[PBE0-D3(BJ)] the gas-phase reaction Ti(NMe2)3(dmae) → Ti(NMe2)3 + dmae, dmae: 2-dimethylaminoethoxo: Ti-O distance to the leaving ligand in the reactant = 1.853 Å, Ti-N distance to the leaving ligand in the reactant = 2.635 Å, total Wiberg-Mayer bond order to the leaving ligand = 0.98, Bader charge on the leaving ligand in the reactant = -0.60 e, electronic dissociation energy to unrelaxed fragments = 520 kJ/mol
[PBE0-D3(BJ)] gas-phase reaction Ti(NMe2)3(OH) → Ti(NMe2)3 + OH: Ti-O distance to the leaving ligand in the reactant = 1.833 Å, total Wiberg-Mayer bond order to the leaving ligand = 0.88, relaxed force constant of the bond that breaks = 293 N/m, Bader charge on the leaving ligand in the reactant = -0.65 e, electronic dissociation energy to unrelaxed fragments = 514 kJ/mol
[PBE0-D3(BJ)] gas-phase reaction TiCl3(dmae) → TiCl3 + dmae, dmae: 2-dimethylaminoethoxo: Ti-O distance to the leaving ligand in the reactant = 1.784 Å, Ti-N distance to the leaving ligand in the reactant = 2.407 Å, total Wiberg-Mayer bond order to the leaving ligand = 1.31, Bader charge on the leaving ligand in the reactant = -0.41 e, electronic dissociation energy to unrelaxed fragments = 515 kJ/mol
[PBE0-D3(BJ)] gas-phase reaction Ti(NMe2)3(OPh) → Ti(NMe2)3 + OPh: Ti-O distance to the leaving ligand in the reactant = 1.852 Å, total Wiberg-Mayer bond order to the leaving ligand = 0.76, relaxed force constant of the bond that breaks = 272 N/m, Bader charge on the leaving ligand in the reactant = -0.68 e, electronic dissociation energy to unrelaxed fragments = 432 kJ/mol
[PBE0-D3(BJ)] gas-phase reaction TiCl4(OMe2) → TiCl4 + Me2O: Ti-O distance to the leaving ligand in the reactant = 2.309 Å, total Wiberg-Mayer bond order to the leaving ligand = 0.22, relaxed force constant of the bond that breaks = 38 N/m, Bader charge on the leaving ligand in the reactant = 0.04 e, electronic dissociation energy to unrelaxed fragments = 88 kJ/mol
[PBE0-D3(BJ)] the gas-phase reaction TiCl3(OH) → TiCl3 + OH: Ti-O distance to the leaving ligand in the reactant = 1.748 Å, total Wiberg-Mayer bond order to the leaving ligand = 1.16, relaxed force constant of the bond that breaks = 378 N/m, Bader charge on the leaving ligand in the reactant = -0.51 e, electronic dissociation energy to unrelaxed fragments = 449 kJ/mol
[PBE0-D3(BJ)] gas-phase reaction Ti(C5Me5)(OtBu)3 → Ti(C5Me5)(OtBu)2 + OtBu: Ti-O distance to the leaving ligand in the reactant = 1.810 Å, total Wiberg-Mayer bond order to the leaving ligand = 0.95, relaxed force constant of the bond that breaks = 290 N/m, Bader charge on the leaving ligand in the reactant = -0.59 e, electronic dissociation energy to unrelaxed fragments = 431 kJ/mol
[PBE0-D3(BJ)] gas-phase reaction TiCp2(OMe)2 → TiCp2(OMe) + OMe: Ti-O distance to the leaving ligand in the reactant = 1.861 Å, total Wiberg-Mayer bond order to the leaving ligand = 0.88, relaxed force constant of the bond that breaks = 241 N/m, Bader charge on the leaving ligand in the reactant = -0.60 e, electronic dissociation energy to unrelaxed fragments = 345 kJ/mol
[PBE0-D3(BJ)] gas-phase reaction TiF(OH)3 → TiF(OH)2 + OH: Ti-O distance to the leaving ligand in the reactant = 1.790 Å, total Wiberg-Mayer bond order to the leaving ligand = 1.02, relaxed force constant of the bond that breaks = 375 N/m, Bader charge on the leaving ligand in the reactant = -0.57 e, electronic dissociation energy to unrelaxed fragments = 485 kJ/mol
[PBE0-D3(BJ)] gas-phase reaction TiCp(OMe)3 → TiCp(OMe)2 + OMe: Ti-O distance to the leaving ligand in the reactant = 1.812 Å, total Wiberg-Mayer bond order to the leaving ligand = 0.95, relaxed force constant of the bond that breaks = 296 N/m, Bader charge on the leaving ligand in the reactant = -0.58 e, electronic dissociation energy to unrelaxed fragments = 393 kJ/mol
[PBE0-D3(BJ)] gas-phase reaction TiCp(OEt)3 → TiCp(OEt)2 + OEt: Ti-O distance to the leaving ligand in the reactant = 1.808 Å, total Wiberg-Mayer bond order to the leaving ligand = 0.97, relaxed force constant of the bond that breaks = 315 N/m, Bader charge on the leaving ligand in the reactant = -0.58 e, electronic dissociation energy to unrelaxed fragments = 399 kJ/mol
[PBE0-D3(BJ)] gas-phase reaction TiCl2(OH)2 → TiCl2(OH) + OH: Ti-O distance to the leaving ligand in the reactant = 1.769 Å, total Wiberg-Mayer bond order to the leaving ligand = 1.10, relaxed force constant of the bond that breaks = 395 N/m, Bader charge on the leaving ligand in the reactant = -0.53 e, electronic dissociation energy to unrelaxed fragments = 455 kJ/mol